DFT results

Formula & Space group & System & Functional & Result \\
\hline
Ru & P6$_{3}$/mmc, No. 194 & solute element Sn at the (0001)-oriented free surface, unreconstructed, with the A step (close-packed, with a square microfacet), on the vicinal (01-19) surface with terraces 10.5 Å wide on average, between A and B steps in turn, one Sn per 8.1 Å of step, with Sn in place of a top-layer Ru atom in the terrace's middle & DFT-PBEsol & perpendicular distance d$_{⊥}$ above the bulk-terminated terrace 0.36 Å; minimum Sn-Ru distance 2.80 Å \\
Cu & Fm$\bar{3}$m, No. 225 & solute element Ag at the (100)-oriented free surface, unreconstructed, with the step along [011], on the vicinal (9 -1 1) surface with terraces 11.4 Å wide, one Ag per 7.6 Å of step, with Ag in place of a top-layer Cu atom in the terrace's middle & DFT-PBEsol & perpendicular distance d$_{⊥}$ above the bulk-terminated terrace 0.25 Å; minimum Ag-Cu distance 2.59 Å \\